DFT results

Calculations on the (10-11) facet of Nb6Cr7 (R-3m, #166) (film thickness 12.5 Å) with HSE06 yield a theoretical band-gap energy of 0.0 eV.
With PBEsol, we obtain for Cl on the P site in FeCoPd2P2 (P-4m2, #115) (1-in-8 replacement) a DOS near EF (about ±0.4 eV) of 0.497 states/eV per atom.